Cd4As2S (P3m1), -3% biaxial strain in the (0001) plane by DFT (PBE) -> DOS within ~0.2 eV of EF 0.103 states/eV per atom, energy difference ΔE with respect to the unstrained lattice 15.98 meV per atom, average in-plane stress (tensile positive) -2.937 GPa
TiMoN2 (P-6m2), at 4 GPa by LDA+SOC (remark: doubtful: the average over energy may be far from the value at the Fermi level itself, and can even change the other way) -> DOS within ~0.2 eV of EF 0.578 states/eV per atom
Ba2Hf2P3Br3 (P-6m2) by DFT (PBEsol) -> DOS within ~0.2 eV of EF 0.248 states/eV per atom
Pd3Al (Pm-3m) by DFT (r2SCAN) -> DOS within ~0.2 eV of EF 0.744 states/eV per atom, average Fermi velocity 3.719 10⁵ m/s
BaPbNb2O6 (P4/mmm), external pressure of 10 GPa by TPSS -> DOS within ~0.2 eV of EF 0.281 states/eV per atom
Hf4CN3 (Pm-3m), ε_biax = -1% in the (001) plane by DFT (PBEsol) -> DOS within ~0.2 eV of EF 0.264 states/eV per atom, energy difference ΔE with respect to the unstrained lattice 5.538 meV per atom, average in-plane stress (tensile positive) -7.318 GPa
rock-salt AgF, +1% biaxial (110) strain at constant perpendicular cell length by DFT (r2SCAN) (remark: doubtful) -> DOS within ~0.2 eV of EF 0.086 states/eV per atom
NbP2 (I4/mmm) by DFT (PBEsol) -> DOS within ~0.2 eV of EF 0.394 states/eV per atom, average Fermi velocity 8.334 10⁵ m/s, arithmetic mean of the Voigt and Reuss shear moduli 118.9 GPa, polycrystalline Young's modulus (Hill) 293.1 GPa, elastic stiffness coefficient c11 335.7 GPa, elastic stiffness coefficient c12 103.6 GPa
InNaO (P4/mmm) by DFT (r2SCAN) -> DOS within ~0.2 eV of EF 0.193 states/eV per atom, average Fermi velocity 6.876 10⁵ m/s
Au2In (P63/mmc) by DFT (PBEsol) -> DOS within ~0.2 eV of EF 0.248 states/eV per atom
VSiC2 (P63mc) by DFT (PBEsol) -> DOS within ~0.2 eV of EF 0.501 states/eV per atom
AuAgSn8 (C222), ε_biax = -0.75% in the (001) plane by DFT (PBEsol) (remark: doubtful) -> DOS within ~0.2 eV of EF 0.448 states/eV per atom, energy difference ΔE with respect to the unstrained lattice 0.713 meV per atom
TaNbVN3 (P-6), ε_biax = -1.5% in the (0001) plane by DFT (PBE) (remark: doubtful: the k-mesh, or the interpolation on it, may be too coarse) -> DOS within ~0.2 eV of EF 0.216 states/eV per atom
MnFePt6 (P4/mmm) by WC -> DOS within ~0.2 eV of EF 0.843 states/eV per atom, spin polarization near the Fermi level 2.05 %, largest single-site spin moment (m_max) 3.753 μB
FeCdSi2 (Pmn21), external pressure of 6 GPa by DFT (PBEsol) -> DOS within ~0.2 eV of EF 0.535 states/eV per atom
Ge3C (P3m1), -1.6% uniaxial strain along [11-20] by DFT (LDA) -> DOS within ~0.2 eV of EF 0.146 states/eV per atom
NbMoS4, sheet, +0.75% uniaxial strain in its plane, at right angles to a shortest lattice vector by DFT (r2SCAN) -> DOS within ~0.2 eV of EF 0.432 states/eV per atom
Ta4Al3Ru (Im-3m) by DFT (PBEsol) -> DOS within ~0.2 eV of EF 0.925 states/eV per atom
VO (Pm-3m) by r2SCAN+rVV10 -> DOS within ~0.2 eV of EF 0.549 states/eV per atom
Ta2MoN3 (P-6m2), external pressure of 4 GPa by DFT (PBE) (remark: doubtful: the average over energy may be far from the value at the Fermi level itself, and can even change the other way) -> DOS within ~0.2 eV of EF 0.370 states/eV per atom
α-Sn (Fd-3m), external pressure of 1.5 GPa by PBEsol+SOC -> DOS within ~0.2 eV of EF 0.052 states/eV per atom
BaCuNiAs2 (I-4m2) by DFT (PBE) -> DOS within ~0.2 eV of EF 0.587 states/eV per atom
WS2 (P-3m1), external pressure of 3 GPa by DFT (PBEsol) -> DOS within ~0.2 eV of EF 0.374 states/eV per atom, average Fermi velocity 4.575 10⁵ m/s
WVS2Te2 (P-6m2), at the lattice parameters of WMoS2Te2 by DFT (LDA) -> DOS within ~0.2 eV of EF 0.508 states/eV per atom, spin polarization near the Fermi level -18.41 %, largest single-site spin moment (m_max) 0.667 μB
CdSiSe2 (P-6m2), uniaxially strained by -2% along [0001] by rev-vdW-DF2 -> DOS within ~0.2 eV of EF 0.253 states/eV per atom, energy difference ΔE with respect to the unstrained lattice 2.151 meV per atom, uniaxial stress (tension positive) -1.218 GPa
AgNSe3 (R3c) by SCAN (remark: doubtful) -> DOS within ~0.2 eV of EF 0.371 states/eV per atom
MgCNi3 (Pm-3m), at 6 GPa by DFT (PBEsol) -> DOS within ~0.2 eV of EF 0.841 states/eV per atom
MnPtAgGa (F-43m) by DFT (LDA) -> DOS within ~0.2 eV of EF 0.495 states/eV per atom, average Fermi velocity 5.545 10⁵ m/s, spin polarization near the Fermi level -27.11 %, largest single-site spin moment (m_max) 3.416 μB
ZnGa2 (P4/mmm) by DFT (PBE) -> DOS within ~0.2 eV of EF 0.330 states/eV per atom, average Fermi velocity 11.42 10⁵ m/s
HfW2N3 (P-3m1), at the lattice parameters of HfNb2N3 by DFT (PBEsol) -> DOS within ~0.2 eV of EF 0.411 states/eV per atom
WCoGe2Si2 (P4/mmm) by DFT (PBEsol) -> DOS within ~0.2 eV of EF 0.311 states/eV per atom, polarization-averaged intraband plasma energy 4.426 eV, basal-plane Drude plasma energy ħω_p 4.763 eV, c-axis unscreened plasma energy 3.661 eV, product of resistivity and electron mean free path, averaged over directions 17.12 10⁻¹⁶ Ω m², in-plane ρ0 × λ (⊥ c) 15.40 10⁻¹⁶ Ω m²
MnCoB4 (Pmm2), ε_biax = +2.4% in the (001) plane by revPBE -> DOS within ~0.2 eV of EF 0.266 states/eV per atom